| Compound | Space group | Case | Functional | Remark | Result |
|---|---|---|---|---|---|
| trigonal tin ditelluride (SnTe$_{2}$) | P-3m1 | (10-11)-oriented surface, film 9.3 angstroms in thickness | DFT (LDA) | doubtful: it includes the strain energy of another functional's geometry | surface energy γ 0.57 J m⁻² |
| triclinic Sc$_{5}$InSb$_{2}$Te$_{4}$ | P1 | - | SevenNet-l3i5 (machine-learned potential) | - | bulk modulus B$_{0}$ 48 GPa |
| monoclinic cupric chromate (CuCrO$_{4}$) | C2/c | neutral vacant Cu site, periodic cell with 36 atoms | DFT-r2SCAN | doubtful: the average over energy may be far from the value at the Fermi level itself, and can even change the other way | DOS near E$_{F}$ (about ±0.4 eV) 0.239 states/eV per atom |
| hexagonal CaPtSn | P-62m | (10-10)-oriented surface, film 12.7 angstroms in thickness | HSE12s | - | calculated band gap 0.00 eV |